Simulation summary

Within r²SCAN+U, Fe3SbAs2O12 [P21/c] is found to have a net moment of 0.00 μB/atom.
Within PBE, NaCrVF6 [P-31c] is found to have a largest atomic moment of 2.71 μB, a magnetisation of 0.63 T and a lead of parallel spins over the best other order of 20 meV per magnetic atom.
Within HSE06, LaPd3S4 [Pm-3n] is found to have a calculated band gap of 0.00 eV.
BaNi2Si2O8 [P-1] was studied in r²SCAN+U, where its density equals 4.59 g/cm³ and its energy above competing phases equals 88 meV/atom.